{"formula": "TiRh", "sg": "#10", "xc": "r²SCAN", "mean distance between the titanium site and the 12 closest atoms [Å]": 2.786}